First-principles data

W2As3 (#12)
functional: SevenNet-l3i5 (machine-learned potential)
average volume per atom: 17.8 Å³ per atom

TaVSe5 (#107)
functional: DFT (PBEsol)
total magnetic moment per atom: 0.12 μB/atom

KSn2Cl5 (#140)
functional: DFT (PBEsol)
average volume per atom: 26.5 Å³ per atom

Ga2Al (I4/mmm)
functional: PET-OMat-S (machine-learned potential)
average volume per atom: 18.2 Å³ per atom

MgIr2Al (#225)
functional: r2SCAN meta-GGA
remark: without LO-TO splitting
highest Γ-point phonon frequency: 370 cm^-1

PbGeCO (#156)
functional: PBE+D3(BJ)
computed energy gap: 0.00 eV

CuInGeS4 (#82), biaxial ε∥ = -2.4%, (001) plane
functional: DFT-LDA
hole effective mass (harmonic mean over directions): 0.374 mₑ
strain-induced change in total energy: 3.597 meV atom⁻¹
average of the two in-plane principal stresses (tension taken as positive): -1.170 GPa

MnSbO3F (P21/c)
functional: r2SCAN meta-GGA
total magnetic moment per atom: 0.00 μB/atom

ordered Cd0.5Zn0.5Ga2O4 (#216)
functional: GFN1-xTB (tight binding)
vL (polycrystal): 4.676 km/s
polycrystalline transverse sound velocity: 2.281 km/s
Debye temperature from elastic constants: 334.3 K

Ta5TiC3Si3 (#8), under biaxial strain of -2.25% in the (001) plane, other dimensions fixed
functional: DFT (PBEsol)
density of states N(E) averaged over approximately EF ± 0.4 eV: 0.405 states/eV per atom
strain-induced change in total energy: 21.57 meV atom⁻¹
average of the two in-plane principal stresses (tension taken as positive): -12.00 GPa

TiN, keeping the ZrN lattice
functional: PET-OMat-S (machine-learned potential)
B0: 90 GPa
experimental value: unstrained TiN (rock-salt, Fm-3m): bulk modulus 318 GPa

LuFe4C4 (#86)
functional: DFT (PBE)
total magnetic moment per atom: 0.00 μB/atom

BAl2As2Sb (#156)
functional: DFT (PBEsol)
density: 4.280 g/cm3
avg. NN distance rNN: 2.361 Å
lattice constant a: 3.915 Å
c lattice constant: 9.831 Å
average of the 4 shortest interatomic distances from the B site: 2.320 Å

Y3O4Cl (P4/mmm)
functional: DFT (PBEsol)
lattice constant a: 3.857 Å
c lattice constant: 8.785 Å
density: 4.652 g/cm3
avg. NN distance rNN: 2.329 Å

Ba4Nb2O9 (#164)
functional: r2SCAN meta-GGA
average volume per atom: 16.9 Å³ per atom

ordered GeZr0.5Ti0.5O3 (#107)
functional: r2SCAN+rVV10
heat of formation: -2.39 eV per atom

hcp Ti
functional: revPBE
density of states N(E) averaged over approximately EF ± 0.2 eV: 1.098 states/eV per atom
average vF: 2.713 10⁵ m/s

IrSn2 (#225), at 2 GPa
functional: SCAN
density of states N(E) averaged over approximately EF ± 0.2 eV: 0.367 states/eV per atom
average vF: 8.536 10⁵ m/s

ordered Sn0.5Ge0.25Si0.25 (#156), under uniaxial strain of +3% in the [0001] direction, other dimensions fixed
functional: DFT-LDA
density of states N(E) averaged over approximately EF ± 0.2 eV: 0.235 states/eV per atom
applied uniaxial stress (σ > 0 for tension): 3.294 GPa

ordered YGa0.5Al1.5N3 (#8)
functional: MACE-MPA-0+D3(BJ) (machine-learned potential)
average volume per atom: 12.8 Å³ per atom

HfAgTeSe (#160), at 8 GPa
functional: DFT (PBEsol)
lattice constant a: 3.600 Å
c lattice constant: 22.00 Å
density: 9.946 g/cm3
avg. NN distance rNN: 2.716 Å

Ti3S5Se, sheet
functional: PET-OMAD-S (machine-learned potential)
average in-plane Young's modulus of the sheet: 65.65 N/m

AuFeTe2 (#164)
functional: DFT (PBE)
total magnetic moment per atom: 0.00 μB/atom

PtSSe (#1)
functional: PBE+D3(BJ)
heat of formation: -0.41 eV per atom